DFT results

PBEsol on HSE06 geometries gives the complex formed by a hydrogen interstitial defect and a hydrogen interstitial defect in m-HfO2 (charge -1, spin 1/2, about Ci symmetry, nucleus: Hf with 7 O at 2.05 to 2.25 Å, 4.62 Å from the atom with the most spin, mean of 2 alike) (remark: hardly checked against measurements for such a metal; this charge is never the stable one; the orbital term is left out, and may be large; the isotropic part lacks core polarization) an isotropic hyperfine coupling constant of ¹⁷⁷Hf of 11.5 MHz and a dipolar ¹⁷⁷Hf hyperfine coupling constant T (A∥ = a_iso + 2T) of -0.35 MHz.